First-principles data

CoVO4 (C2/m), (100) face, 11.0 Å film
functional: r2SCAN+rVV10
electron affinity: 7.31 eV

CaH2O2 (P-3m1)
functional: optB88-vdW
theoretical widest gap near the Fermi level: 4.289 eV
theoretical gap between filled and empty levels: 4.289 eV

BaCu2S2 (Pnma), (001) face, 5.1 Å film
functional: r2SCAN+D4
remark: doubtful: it includes the strain energy of another functional's geometry
surface energy: 0.72 J/m2

TaMo (Pmmm), (001) face, 11.4 Å film
functional: DFT (r2SCAN)
mean distance to the nearest neighbour: 2.723 Å
distance between the film's outermost nuclei: 9.206 Å
shortest distance between two atoms: 2.662 Å

VPt2Se4Te2 (C2/m), neutral vanadium antisite on the tellurium site, 27-atom cell
functional: PBEsol+DMFT
largest lasting moment of a d shell in the paramagnet: 2.528 μB
largest instantaneous moment of a d shell: 2.820 μB

Ti6Nb3FeCo2 (Cmmm)
functional: DFT (PBEsol)
density: 6.927 g/cm³
mean distance to the nearest neighbour: 2.617 Å
lattice constant a: 4.224 Å
lattice constant b: 12.63 Å
lattice constant c: 6.648 Å
mean distance from Co to its 8 nearest neighbours: 2.560 Å

stannite-type CuMn2InSe4 (I-42m), Ag substituting for Mn, 1 in 8
functional: DFT (r2SCAN)
lattice constant a: 5.807 Å
lattice constant c: 11.75 Å
mean distance from the doped site to its 4 nearest neighbours: 2.614 Å
change in volume per atom: 0.335 %

W2Ru3Ir3 (P-6m2), neutral tungsten antisite on the ruthenium site (WRu), 24-atom cell, from the pure elements
functional: DFT (r2SCAN)
formation energy: 0.90 eV